Computed values

With LAK on r2SCAN geometries, we obtain for an O atom (neighbours Ga at 1.80 Å (which has 4 O), Ga at 1.87 Å (3 O), Ga at 2.23 Å (5 O); 2.91 Å from the defect) at an O vacancy (charge +1; the missing O was bonded to 3 Ga; nearest metals Ga at 1.9 Å, Ga at 2.2 Å, Ga at 2.3 Å, Ga at 3.3 Å and Ga at 3.4 Å) in non-crystalline Ga2O3 (remark: a learned potential made the glass; this form is never the stable one in HSE06) a net s spin on the atom (in its PAW sphere) of 0.006 electrons and a net p spin on the atom (in its PAW sphere) of 0.091 electrons.
Calculations on an O atom (neighbours Ga at 1.90 Å (which has 5 O), Zn at 1.98 Å (3 O), In at 2.19 Å (4 O), In at 2.42 Å (4 O); 2.84 Å from the defect) at an O vacancy (charge +1; the missing O was bonded to 2 In, 1 Ga and 1 Zn; nearest metals Zn at 2.2 Å, In at 2.2 Å, In at 2.4 Å, Ga at 2.8 Å and Zn at 3.2 Å) in non-crystalline InGaZnO4 with r2SCAN meta-GGA (remark: a learned potential made the glass; it may ionize in a larger cell; this form is never the stable one in HSE06) yield a net s spin on the atom (in its PAW sphere) of 0.012 electrons and a net p spin on the atom (in its PAW sphere) of 0.054 electrons.
With HSE06 on r2SCAN geometries, we obtain for a Zn atom (neighbours O at 1.94, 1.97, 2.00 and 2.37 Å; nearest metal Ga at 2.84 Å; 2.07 Å from the defect) at an O vacancy (charge +1; the missing O was bonded to 1 Ga and 3 Zn; nearest metals Ga at 1.7 Å, Zn at 2.1 Å, Zn at 2.4 Å, Zn at 2.7 Å and Zn at 3.3 Å) in amorphous indium gallium zinc oxide with an atomic ratio of In:Ga:Zn = 1:3:6 (remark: a learned potential made the glass; this form is never the stable one in HSE06) a net s spin on the atom (in its PAW sphere) of 0.007 electrons, a net p spin on the atom (in its PAW sphere) of 0.006 electrons and a net d spin on the atom (in its PAW sphere) of 0.011 electrons.
Calculations on an H atom (neighbours Zn at 1.60 Å (which has 3 O), Zn at 1.86 Å (4 O); nearest O at 2.54 and 2.59 Å) at an O vacancy holding one H (charge 0; as H on metal; the missing O was bonded to 4 Zn; nearest metals Zn at 1.9 Å, Zn at 1.9 Å, Zn at 1.9 Å, Zn at 2.7 Å and Zn at 2.9 Å) in a-GaZnO (Ga:Zn = 1:5) with HSE06 on r2SCAN geometries (remark: a learned potential made the glass; it may ionize in a larger cell; this form is never the stable one in HSE06) yield a net s spin on the atom (in its PAW sphere) of 0.020 electrons.
With LAK on r2SCAN geometries, we obtain for an O atom (neighbours Ga at 1.85 Å (which has 3 O), Ga at 1.86 Å (4 O), Zn at 1.99 Å (4 O); 2.88 Å from the defect) at an O vacancy (charge +1; the missing O was bonded to 1 In, 2 Ga and 1 Zn; nearest metals Ga at 1.8 Å, In at 2.4 Å, Ga at 2.4 Å, Zn at 2.4 Å and Ga at 3.5 Å) in amorphous In-Ga-Zn oxide (In:Ga:Zn = 1:2:1) (remark: a learned potential made the glass; this form is never the stable one in HSE06) a net s spin on the atom (in its PAW sphere) of 0.006 electrons and a net p spin on the atom (in its PAW sphere) of 0.067 electrons.
With r2SCAN meta-GGA, we obtain for an O atom (neighbours In at 2.05 Å (which has 5 O), In at 2.20 Å (5 O), In at 2.23 Å (6 O); 2.36 Å from the defect) at an O vacancy (charge +1; the missing O was bonded to 3 In; nearest metals In at 1.9 Å, In at 2.0 Å, In at 2.1 Å, In at 3.5 Å and In at 3.8 Å) in a-InZnO (In:Zn = 5:1) (remark: a learned potential made the glass; it may ionize in a larger cell; this form is never the stable one in HSE06) a net s spin on the atom (in its PAW sphere) of 0.006 electrons and a net p spin on the atom (in its PAW sphere) of 0.034 electrons.